Calculated properties

r2SCAN run on Ba₂La₃Si₇ in #189 finished: ε″ (interband, 3 eV) = 12, ε″ (interband, 5 eV) = 7.9
r2SCAN run on IrAgGa₄ in #65 finished: ε″ (interband, 0.5 eV) = 24, ε″ (interband, 0.75 eV) = 22, ε″ (interband, 1 eV) = 26, ε″ (interband, 1.25 eV) = 24, ε″ (interband, 1.5 eV) = 21, ε″ (interband, 2 eV) = 18
r2SCAN run on Ta4Mn3Ru in Pmmm finished: ε″ (interband, 3 eV) = 28, ε″ (interband, 5 eV) = 16
r2SCAN run on CaLu₂ in #227 finished: ε″ (interband, 0.5 eV) = 68, ε″ (interband, 0.75 eV) = 34, ε″ (interband, 1 eV) = 26, ε″ (interband, 1.25 eV) = 21, ε″ (interband, 1.5 eV) = 19, ε″ (interband, 2 eV) = 13
r2SCAN run on Zr₃RhO in #63 finished: ε″ (interband, 3 eV) = 11, ε″ (interband, 5 eV) = 10
r2SCAN run on CuZnSeS in #160 finished: ε″ (interband, 3 eV) = 1.0, ε″ (interband, 5 eV) = 3.5
r2SCAN run on Y8P4Se3S in R-3m finished: ε″ (interband, 0.5 eV) = 4.6, ε″ (interband, 0.75 eV) = 1.5, ε″ (interband, 1 eV) = 4.0, ε″ (interband, 1.25 eV) = 5.4, ε″ (interband, 1.5 eV) = 2.5, ε″ (interband, 2 eV) = 1.2
r2SCAN run on BaPdPtGa in #160 finished: ε″ (interband, 3 eV) = 8.0, ε″ (interband, 5 eV) = 4.7
r2SCAN run on La₂MgPt₄Sb₃ in #115 finished: ε″ (interband, 3 eV) = 11, ε″ (interband, 5 eV) = 7.7
r2SCAN run on LaYCo₄P₄ in #123 finished: ε″ (interband, 3 eV) = 9.9, ε″ (interband, 5 eV) = 9.6
r2SCAN run on Ca2PdAg in Fm-3m finished: ε″ (interband, 0.5 eV) = 11, ε″ (interband, 0.75 eV) = 13, ε″ (interband, 1 eV) = 17, ε″ (interband, 1.25 eV) = 33, ε″ (interband, 1.5 eV) = 21, ε″ (interband, 2 eV) = 6.2
r2SCAN run on Sc₂SnSe in #59 finished: ε″ (interband, 3 eV) = 11, ε″ (interband, 5 eV) = 7.8
r2SCAN+rVV10 run on BaAu₃Sb in #63 finished: ε″ (interband, 0.5 eV) = 37, ε″ (interband, 0.75 eV) = 47, ε″ (interband, 1 eV) = 38, ε″ (interband, 1.25 eV) = 38, ε″ (interband, 1.5 eV) = 27, ε″ (interband, 2 eV) = 18
r2SCAN run on Ti₂Ta₂Nb₃ in #12 finished: ε″ (interband, 0.5 eV) = 143, ε″ (interband, 0.75 eV) = 85, ε″ (interband, 1 eV) = 51, ε″ (interband, 1.25 eV) = 28, ε″ (interband, 1.5 eV) = 19, ε″ (interband, 2 eV) = 13
r2SCAN run on Nb2RuSi2 in C2/m finished: ε″ (interband, 3 eV) = 16, ε″ (interband, 5 eV) = 10
r2SCAN run on Sc₅Ga₂Ge₂ in #64 finished: ε″ (interband, 3 eV) = 11, ε″ (interband, 5 eV) = 9.2